{"formula": "near-interface B_Si defect on a Si DB site (three N neighbors) in the SiO₂/Si₃N₄ stack", "case": "6.8 Å into the a-Si₃N₄ from interface 1", "xc": "hybrid DFT (HSE06)", "remark": "one site in one model; not checked against measurements", "passivation reaction energy (negative if exothermic) exchanging atoms with α-rhombohedral B and Si (Fermi level at mid-gap of amorphous Si3N4) [eV]": -0.72}
{"formula": "Si(001)/SiO₂ interface", "case": "Si dangling bond (backed by three Si, a model of the Pb1 centre) with B in place of the Si near the interface, located in Si, interface 2 at a distance of 0.7 Å", "xc": "hybrid DFT (HSE06)", "remark": "one site in one model; not checked against measurements", "passivation reaction energy (negative if exothermic) exchanging atoms with α-rhombohedral B and Si (Fermi level at mid-gap of Si) [eV]": 0.50}